Formula & Symmetry & System & Method & Remark & Result \\
\hline
dreyerite (BiO$_4$V) & - & - & r2SCAN+D4 & - & formation energy -2.16 eV/atom \\
CoFe$_3$Si$_4$ & P2$_1$ & - & DFT (r2SCAN) & the magnetic order is undecided & net magnetic moment μ 0.13 μB/atom \\
AsCa$_2$NaNi$_2$O$_{12}$V$_2$ & P2$_1$/c & temperature: 300 & Boltzmann equation in r2SCAN+U & - & mean relative phonon linewidth at 300 K (r2SCAN+U) 3.5 %; relative coherence contribution to the lattice thermal conductivity at 300 K (r2SCAN+U) 44 % \\
N$_3$Zr$_4$ & I4/mmm & - & linear response in r2SCAN & - & electron-phonon coupling strength 0.75 \\